Computed values

ordered Zr0.75Hf0.25O2 [P-4m2, no. 115], ε_biax = +2% in the (001) plane, all other strains zero by GGA-PBEsol (remark: doubtful) -> directionally averaged hole effective mass (harmonic mean) 1.374 m_e
calcium titanate (CaTiO3) [Pm-3m, no. 221], in the unit cell of CaSnO3 by GGA-PBE (remark: doubtful) -> directionally averaged hole effective mass (harmonic mean) 1.304 m_e
Zn3InScO6 [R3m], on the lattice of Zn3InGaO6 by SCAN -> directionally averaged hole effective mass (harmonic mean) 1.148 m_e
orthorhombic silicon diselenide [Ibam, no. 72] by rev-vdW-DF2 -> directionally averaged hole effective mass (harmonic mean) 1.263 m_e
Rb2PtC2 [P-3m1] by r²SCAN (remark: doubtful) -> directionally averaged hole effective mass (harmonic mean) 0.428 m_e
BaPbZr2O6 [P4/mmm, no. 123], +3% strain along [110], no Poisson relaxation by GGA-PBEsol (remark: doubtful) -> directionally averaged hole effective mass (harmonic mean) 1.536 m_e
InAlO3 [R32], +2.25% uniaxial strain along [1-100], other dimensions held by LDA (remark: doubtful) -> directionally averaged hole effective mass (harmonic mean) 1.681 m_e
ordered Cd0.75Zn0.25Te0.5Se0.5 [Cmm2, no. 35], +0.5% isotropic strain within the (010) plane by GGA-PBE -> directionally averaged hole effective mass (harmonic mean) 0.138 m_e, strain energy Es 0.244 meV per atom, average of the two in-plane principal stresses (tension taken as positive) 0.355 GPa